Calculated properties

compound, space group, case, method, remark, result
α-platinic oxide, P3̄m1, "ultrathin sheet, 2 layers", r2SCAN+D3(BJ), -, electron effective mass m* 1.08 m_e
yttrium scandium indium nitride (YScInN₃), P3m1, "neutral Sc vacancy defect (site 2 of 2), 36-atom cell", PBEsol, -, mean radial shift ⟨Δr⟩ of the defect's first neighbours (negative if inward) 0.179 angstrom; largest displacement magnitude among host-lattice atoms 0.191 angstrom
tetragonal molybdenum(IV) oxide(0 0 1) surface, -, 7.9 Å film, LDA, "doubtful: the cells may differ in a second way, such as a distortion that only some of them made, so their differences needn't come from the stated change", net magnetic moment μ 0.00 Bohr magnetons per atom
Si₃H, -, "ultrathin sheet, with F for the outermost H", PBE, -, theoretical minimum vertical band gap 1.317 eV
rock-salt yttrium(III) nitride(1 1 0) surface, -, 20.8 Å film, PBE, -, surface energy 2.14 J m-2
Ni₂In₃ intermetallic, P3̄m1, "(0001) face, 15.7 Å film", LDA, -, work function 4.49 eV
iron hemiboride(1 0 1) surface, I4/mcm, 8.0 Å film, PBEsol, -, DOS near E_F (about ±0.2 eV) 0.802 states/eV per atom; spin polarization ratio near the Fermi energy -28.41 %; highest spin moment of any atom 2.442 μ_B
magnesium metastannate, C2/m, -, SevenNet-0 (machine-learned potential), -, E_f -2.06 eV/atom